Simulation summary

- FeKS₂ in C2/c, no. 15: DFT-r2SCAN ρ 2.69 g/cm3, energy relative to the most stable decomposition products 32 meV atom⁻¹, cohesive energy of the solid 3.87 eV per atom